Calculations on hexagonal La2Co2Br (P-6m2) with DFT (r2SCAN) yield an in-plane strain for the best simple symmetry-conserving match to the (0001) surface of hexagonal BN of 6.3 %.